First-principles data

compound, space group, functional, result
orthorhombic LaPd4Ge, #65, DFT-r2SCAN, interband ε2 (0.5 eV) 69; interband ε2 (0.75 eV) 68; interband ε2 (1 eV) 44; interband ε2 (1.25 eV) 28; interband ε2 (1.5 eV) 23; interband ε2 (2 eV) 16
orthorhombic CaPtAu, #74, DFT-r2SCAN, interband ε2 (3 eV) 9.2; interband ε2 (5 eV) 4.6
Ca5Pt2In, I4/mcm, DFT-r2SCAN, interband ε2 (3 eV) 5.7; interband ε2 (5 eV) 4.7
hexagonal CaCuP, #194, DFT-r2SCAN, interband ε2 (3 eV) 14; interband ε2 (5 eV) 8.0
monoclinic Rh4Si3As, #6, DFT-r2SCAN, interband ε2 (0.5 eV) 9.3; interband ε2 (0.75 eV) 7.7; interband ε2 (1 eV) 7.3; interband ε2 (1.25 eV) 6.7; interband ε2 (1.5 eV) 9.2; interband ε2 (2 eV) 16
hexagonal ScCu2In, #194, DFT-r2SCAN, interband ε2 (0.5 eV) 71; interband ε2 (0.75 eV) 38; interband ε2 (1 eV) 25; interband ε2 (1.25 eV) 19; interband ε2 (1.5 eV) 11; interband ε2 (2 eV) 15
tetragonal Mg2ZrIn4, #139, DFT-r2SCAN, interband ε2 (3 eV) 15; interband ε2 (5 eV) 6.7
monoclinic Ca2Pd3Sn2, #12, DFT-r2SCAN, interband ε2 (3 eV) 8.4; interband ε2 (5 eV) 5.4